Calculated properties

We ran r2SCAN on an O atom (bonded to 1 In, 1 Ga and 2 Zn; 2.71 Å from the defect) at interstitial H (charge +1; as a hydroxyl; nearest metals Zn at 2.2 Å, In at 2.4 Å, In at 2.6 Å, Ga at 2.6 Å and In at 2.9 Å) in amorphous multicomponent oxide with In, Ga and Zn cations in a mole ratio of 3:1:1 (remark: not checked against measurements; a learned potential made the glass; without the cell's charged background, about 0.2 eV higher per unit of positive charge; with the core hole its sign may differ) and found that its O 1s binding energy shift without final-state effects, relative to the O average in the defect-free film is 0.36 eV and its change in the atom's initial-state O 1s binding energy on introducing the defect is 0.23 eV.

When an O atom (bonded to 2 In and 2 Ga; 3.32 Å from the defect) at an O vacancy holding one H (charge -1; as H on metal; the missing O was bonded to 1 In and 2 Ga; nearest metals Ga at 1.6 Å, In at 1.7 Å, Ga at 2.2 Å, Ga at 3.3 Å and In at 3.4 Å) in amorphous indium gallium oxide with an atomic In:Ga ratio of 1:5 is calculated with r2SCAN (remark: not checked against measurements; a learned potential made the glass; metals trap two of the electrons, and in HSE06 such forms are almost never as stable as charge +1; includes a lasting rearrangement of the glass; without the cell's charged background, about 0.2 eV higher per unit of positive charge; with the core hole its sign may differ), the O 1s binding energy shift without final-state effects, relative to the O average in the defect-free film is -0.22 eV and the change in the atom's initial-state O 1s binding energy on introducing the defect is 0.07 eV.

When an O atom (bonded to 4 In; to 3 In without the defect; 3.42 Å from the defect) at interstitial H (charge -1; as H on metal; nearest metals In at 1.9 Å, In at 1.9 Å, In at 2.4 Å, In at 3.1 Å and In at 3.2 Å) in amorphous In-Ga oxide (In:Ga = 3:1) is calculated with r2SCAN (remark: not checked against measurements; a learned potential made the glass; usually not the lowest form at this charge; without the cell's charged background, about 0.2 eV higher per unit of positive charge; with the core hole its sign may differ), the O 1s binding energy shift without final-state effects, relative to the O average in the defect-free film is -0.45 eV and the change in the atom's initial-state O 1s binding energy on introducing the defect is -0.28 eV.

When an O atom (bonded to 1 In and 2 Ga; 3.42 Å from the defect) at interstitial H (charge -1; as H on metal; nearest metals Ga at 1.7 Å, Zn at 1.9 Å, Zn at 2.6 Å, Ga at 3.1 Å and Ga at 3.3 Å) in amorphous In-Ga-Zn oxide (In:Ga:Zn = 1:4:1) is calculated with r2SCAN (remark: not checked against measurements; a learned potential made the glass; usually not the lowest form at this charge; without the cell's charged background, about 0.2 eV higher per unit of positive charge; with the core hole its sign may differ), the O 1s binding energy shift without final-state effects, relative to the O average in the defect-free film is 0.42 eV and the change in the atom's initial-state O 1s binding energy on introducing the defect is 0.22 eV.

We ran r2SCAN on an O atom (bonded to 1 In and 3 Zn; 2.50 Å from the defect) at interstitial H (charge -1; as H on metal; nearest metals Zn at 1.8 Å, Zn at 1.8 Å, Zn at 2.5 Å, Zn at 2.7 Å and In at 3.0 Å) in amorphous multicomponent oxide with In, Ga and Zn cations in a mole ratio of 1:1:2 (remark: not checked against measurements; a learned potential made the glass; usually not the lowest form at this charge; without the cell's charged background, about 0.2 eV higher per unit of positive charge; with the core hole its sign may differ) and found that its O 1s binding energy shift without final-state effects, relative to the O average in the defect-free film is 0.21 eV and its change in the atom's initial-state O 1s binding energy on introducing the defect is -0.32 eV.

We ran r2SCAN on an O atom (bonded to 2 In and 2 Zn; 3.43 Å from the defect) at interstitial H (charge +1; as a hydroxyl; nearest metals Zn at 2.3 Å, Zn at 2.4 Å, Zn at 2.5 Å, Zn at 2.8 Å and In at 3.3 Å) in amorphous indium zinc oxide with an atomic In:Zn ratio of 1:3 (remark: not checked against measurements; a learned potential made the glass; includes a lasting rearrangement of the glass; without the cell's charged background, about 0.2 eV higher per unit of positive charge; with the core hole its sign may differ) and found that its O 1s binding energy shift without final-state effects, relative to the O average in the defect-free film is 0.41 eV and its change in the atom's initial-state O 1s binding energy on introducing the defect is 0.35 eV.

When an O atom (bonded to 3 In and 1 Zn; 3.38 Å from the defect) at interstitial H (charge -1; as a hydroxyl; nearest metals In at 2.6 Å, In at 2.7 Å, In at 2.7 Å, In at 2.7 Å and In at 2.7 Å) in amorphous In-Ga-Zn oxide (In:Ga:Zn = 4:1:1) is calculated with r2SCAN (remark: not checked against measurements; a learned potential made the glass; the structure isn't a minimum in HSE06; it may ionize in a larger cell; metals trap two of the electrons, and in HSE06 such forms are almost never as stable as charge +1; without the cell's charged background, about 0.2 eV higher per unit of positive charge; with the core hole its sign may differ), the O 1s binding energy shift without final-state effects, relative to the O average in the defect-free film is 0.11 eV and the change in the atom's initial-state O 1s binding energy on introducing the defect is -0.04 eV.

We ran r2SCAN on an O atom (bonded to 1 Ga and 2 Zn; 1.49 Å from the defect) at interstitial H (charge -1; as a hydroxyl; nearest metals Ga at 2.1 Å, Ga at 2.3 Å, In at 2.4 Å, Zn at 2.7 Å and Zn at 3.2 Å) in amorphous multicomponent oxide with In, Ga and Zn cations in a mole ratio of 2:3:1 (remark: not checked against measurements; a learned potential made the glass; the structure isn't a minimum in HSE06; metals trap two of the electrons, and in HSE06 such forms are almost never as stable as charge +1; without the cell's charged background, about 0.2 eV higher per unit of positive charge; with the core hole its sign may differ) and found that its O 1s binding energy shift without final-state effects, relative to the O average in the defect-free film is -0.58 eV and its change in the atom's initial-state O 1s binding energy on introducing the defect is 0.24 eV.

When an O atom (bonded to 3 In; to 4 In without the defect; 1.44 Å from the defect) at an O vacancy (charge +2; the missing O was bonded to 4 In; nearest metals In at 2.2 Å, In at 2.2 Å, In at 2.4 Å, In at 2.4 Å and In at 3.0 Å) in amorphous indium zinc oxide with an atomic In:Zn ratio of 5:1 is calculated with r2SCAN (remark: not checked against measurements; a learned potential made the glass; without the cell's charged background, about 0.2 eV higher per unit of positive charge; with the core hole its sign may differ), the O 1s binding energy shift without final-state effects, relative to the O average in the defect-free film is -0.06 eV and the change in the atom's initial-state O 1s binding energy on introducing the defect is -0.08 eV.

We ran r2SCAN on an O atom (bonded to 3 Zn; 3.45 Å from the defect) at an O vacancy holding two H (charge +2; as one H on metal and a hydroxyl; the missing O was bonded to 2 Ga and 1 Zn; nearest metals Ga at 1.8 Å, Ga at 1.9 Å, Zn at 2.6 Å, Zn at 3.2 Å and Ga at 3.4 Å) in amorphous In-Ga-Zn oxide (In:Ga:Zn = 1:3:6) (remark: not checked against measurements; a learned potential made the glass; without the cell's charged background, about 0.2 eV higher per unit of positive charge; with the core hole its sign may differ) and found that its O 1s binding energy shift without final-state effects, relative to the O average in the defect-free film is -0.69 eV and its change in the atom's initial-state O 1s binding energy on introducing the defect is -0.04 eV.

We ran r2SCAN on an O atom (bonded to 3 In and 1 Zn; 2.92 Å from the defect) at an O vacancy (charge +2; the missing O was bonded to 4 In; nearest metals In at 2.3 Å, In at 2.4 Å, In at 2.5 Å, In at 2.8 Å and Zn at 3.4 Å) in amorphous indium zinc oxide with an atomic In:Zn ratio of 2:1 (remark: not checked against measurements; a learned potential made the glass; without the cell's charged background, about 0.2 eV higher per unit of positive charge; with the core hole its sign may differ) and found that its O 1s binding energy shift without final-state effects, relative to the O average in the defect-free film is 0.60 eV and its change in the atom's initial-state O 1s binding energy on introducing the defect is 0.31 eV.

We ran r2SCAN on an O atom (bonded to 2 In and 1 Ga; to 3 In and 1 Ga without the defect; 2.10 Å from the defect) at an O vacancy (charge +2; the missing O was bonded to 3 In and 1 Ga; nearest metals Ga at 1.8 Å, In at 2.1 Å, In at 2.1 Å, In at 2.6 Å and Ga at 3.8 Å) in amorphous In-Ga oxide (In:Ga = 2:1) (remark: not checked against measurements; a learned potential made the glass; includes a lasting rearrangement of the glass; without the cell's charged background, about 0.2 eV higher per unit of positive charge; with the core hole its sign may differ) and found that its O 1s binding energy shift without final-state effects, relative to the O average in the defect-free film is -0.02 eV and its change in the atom's initial-state O 1s binding energy on introducing the defect is -0.01 eV.

We ran r2SCAN on an O atom (bonded to 3 Ga; 2.28 Å from the defect) at interstitial H (charge -1; as H on metal; nearest metals Ga at 1.6 Å, Ga at 1.8 Å, Ga at 2.8 Å, Ga at 2.8 Å and Ga at 3.0 Å) in a-Ga2O3 (remark: not checked against measurements; a learned potential made the glass; usually not the lowest form at this charge; includes a lasting rearrangement of the glass; without the cell's charged background, about 0.2 eV higher per unit of positive charge; with the core hole its sign may differ) and found that its O 1s binding energy shift without final-state effects, relative to the O average in the defect-free film is -0.75 eV and its change in the atom's initial-state O 1s binding energy on introducing the defect is -0.16 eV.

When an O atom (of a hydroxyl; neighbours Zn at 2.00 Å (which has 5 O), In at 2.24 Å (6 O), In at 2.32 Å (6 O); H at 0.990 Å; 0.99 Å from the defect) at interstitial H (charge +1; as a hydroxyl; nearest metals Zn at 2.5 Å, In at 2.8 Å, In at 2.9 Å, In at 3.0 Å and In at 3.0 Å) in amorphous multicomponent oxide with In, Ga and Zn cations in a mole ratio of 10:1:1 is calculated with r2SCAN (remark: not checked against measurements; a learned potential made the glass; the structure isn't a minimum in HSE06; includes a lasting rearrangement of the glass; without the cell's charged background, about 0.2 eV higher per unit of positive charge; with the core hole its sign may differ), the O 1s binding energy shift without final-state effects, relative to the O average in the defect-free film is 0.66 eV and the change in the atom's initial-state O 1s binding energy on introducing the defect is 1.06 eV.

We ran r2SCAN on an O atom (bonded to 2 Ga and 1 Zn; 3.16 Å from the defect) at an O vacancy (charge +2; the missing O was bonded to 2 Ga and 1 Zn; nearest metals Zn at 2.5 Å, Ga at 2.9 Å, Ga at 2.9 Å, Zn at 2.9 Å and Ga at 3.1 Å) in amorphous Ga-Zn oxide (Ga:Zn = 1:1) (remark: not checked against measurements; a learned potential made the glass; includes a lasting rearrangement of the glass; without the cell's charged background, about 0.2 eV higher per unit of positive charge; with the core hole its sign may differ) and found that its O 1s binding energy shift without final-state effects, relative to the O average in the defect-free film is 0.34 eV and its change in the atom's initial-state O 1s binding energy on introducing the defect is 0.18 eV.

We ran r2SCAN on an O atom (bonded to 1 In, 1 Ga and 1 Zn; to 1 In, 2 Ga and 1 Zn without the defect; 3.93 Å from the defect) at interstitial H (charge +1; as a hydroxyl; nearest metals Ga at 2.4 Å, Zn at 2.6 Å, Ga at 2.7 Å, Ga at 2.9 Å and Zn at 3.0 Å) in amorphous multicomponent oxide with In, Ga and Zn cations in a mole ratio of 1:3:2 (remark: not checked against measurements; a learned potential made the glass; without the cell's charged background, about 0.2 eV higher per unit of positive charge; with the core hole its sign may differ) and found that its O 1s binding energy shift without final-state effects, relative to the O average in the defect-free film is -0.66 eV and its change in the atom's initial-state O 1s binding energy on introducing the defect is -0.21 eV.

We ran r2SCAN on an O atom (bonded to 2 In, 1 Ga and 1 Zn; 3.24 Å from the defect) at interstitial H (charge -1; as a hydroxyl; nearest metals Zn at 2.4 Å, Ga at 2.5 Å, Ga at 2.5 Å, Ga at 2.6 Å and Zn at 3.3 Å) in amorphous multicomponent oxide with In, Ga and Zn cations in a mole ratio of 2:1:3 (remark: not checked against measurements; a learned potential made the glass; metals trap two of the electrons, and in HSE06 such forms are almost never as stable as charge +1; includes a lasting rearrangement of the glass; without the cell's charged background, about 0.2 eV higher per unit of positive charge; with the core hole its sign may differ) and found that its O 1s binding energy shift without final-state effects, relative to the O average in the defect-free film is -0.11 eV and its change in the atom's initial-state O 1s binding energy on introducing the defect is 0.39 eV.

When an O atom (bonded to 1 Ga and 3 Zn; 3.31 Å from the defect) at an O vacancy (charge 0; the missing O was bonded to 4 Zn; nearest metals Zn at 1.5 Å, Zn at 1.6 Å, Zn at 1.9 Å, Zn at 2.2 Å and Zn at 3.1 Å) in amorphous Ga-Zn oxide (Ga:Zn = 1:2) is calculated with r2SCAN (remark: not checked against measurements; a learned potential made the glass; with the core hole its sign may differ), the O 1s binding energy shift without final-state effects, relative to the O average in the defect-free film is 0.36 eV and the change in the atom's initial-state O 1s binding energy on introducing the defect is 0.05 eV.

When an O atom (bonded to 3 In; 2.13 Å from the defect) at interstitial H (charge +1; as a hydroxyl; nearest metals In at 2.5 Å, In at 2.5 Å, In at 2.6 Å, In at 3.1 Å and Ga at 3.3 Å) in amorphous multicomponent oxide with In, Ga and Zn cations in a mole ratio of 3:2:1 is calculated with r2SCAN (remark: not checked against measurements; a learned potential made the glass; without the cell's charged background, about 0.2 eV higher per unit of positive charge; with the core hole its sign may differ), the O 1s binding energy shift without final-state effects, relative to the O average in the defect-free film is -0.33 eV and the change in the atom's initial-state O 1s binding energy on introducing the defect is 0.07 eV.

When an O atom (bonded to 1 In and 2 Zn; 3.64 Å from the defect) at an O vacancy with one H 3.6 Å away (charge -1; as H on metal; the missing O was bonded to 2 In and 2 Zn; the metals nearest to the vacant site are In at 1.8 Å, In at 2.1 Å, Zn at 2.3 Å, Zn at 2.4 Å and In at 3.5 Å) in amorphous multicomponent oxide with In, Ga and Zn cations in a mole ratio of 1:1:4 is calculated with r2SCAN (remark: not checked against measurements; a learned potential made the glass; it may ionize in a larger cell; metals trap two of the electrons, and in HSE06 such forms are almost never as stable as charge +1; without the cell's charged background, about 0.2 eV higher per unit of positive charge; with the core hole its sign may differ), the O 1s binding energy shift without final-state effects, relative to the O average in the defect-free film is -0.91 eV and the change in the atom's initial-state O 1s binding energy on introducing the defect is -0.29 eV.

We ran r2SCAN on an O atom (bonded to 3 In; 2.21 Å from the defect) at an O vacancy holding two H (charge +2; as one H on metal and a hydroxyl; the missing O was bonded to 3 In; nearest metals In at 2.2 Å, In at 2.3 Å, In at 2.4 Å, In at 3.2 Å and In at 3.2 Å) in a-In2O3 (remark: not checked against measurements; a learned potential made the glass; without the cell's charged background, about 0.2 eV higher per unit of positive charge; with the core hole its sign may differ) and found that its O 1s binding energy shift without final-state effects, relative to the O average in the defect-free film is 0.14 eV and its change in the atom's initial-state O 1s binding energy on introducing the defect is 0.19 eV.

When an O atom (bonded to 1 In, 1 Ga and 1 Zn; 3.88 Å from the defect) at interstitial H (charge +1; as a hydroxyl; nearest metals Zn at 2.6 Å, In at 2.6 Å, In at 2.7 Å, In at 2.7 Å and In at 2.8 Å) in amorphous multicomponent oxide with In, Ga and Zn cations in a mole ratio of 5:1:3 is calculated with r2SCAN (remark: not checked against measurements; a learned potential made the glass; without the cell's charged background, about 0.2 eV higher per unit of positive charge; with the core hole its sign may differ), the O 1s binding energy shift without final-state effects, relative to the O average in the defect-free film is -0.69 eV and the change in the atom's initial-state O 1s binding energy on introducing the defect is -0.01 eV.

We ran r2SCAN on an O atom (bonded to 4 Zn; 2.99 Å from the defect) at an O vacancy (charge +2; the missing O was bonded to 4 Zn; nearest metals Zn at 2.1 Å, Zn at 2.6 Å, Zn at 2.7 Å, Zn at 2.8 Å and Zn at 3.4 Å) in amorphous gallium zinc oxide with an atomic Ga:Zn ratio of 1:5 (remark: not checked against measurements; a learned potential made the glass; without the cell's charged background, about 0.2 eV higher per unit of positive charge; with the core hole its sign may differ) and found that its O 1s binding energy shift without final-state effects, relative to the O average in the defect-free film is 0.36 eV and its change in the atom's initial-state O 1s binding energy on introducing the defect is 0.45 eV.

When an O atom (bonded to 2 Ga and 1 Zn; 2.56 Å from the defect) at interstitial H (charge +1; as a hydroxyl; nearest metals Ga at 2.5 Å, Ga at 2.6 Å, Ga at 2.7 Å, Zn at 2.9 Å and Ga at 2.9 Å) in amorphous gallium zinc oxide with an atomic Ga:Zn ratio of 2:1 is calculated with r2SCAN (remark: not checked against measurements; a learned potential made the glass; includes a lasting rearrangement of the glass; without the cell's charged background, about 0.2 eV higher per unit of positive charge; with the core hole its sign may differ), the O 1s binding energy shift without final-state effects, relative to the O average in the defect-free film is 0.33 eV and the change in the atom's initial-state O 1s binding energy on introducing the defect is 0.12 eV.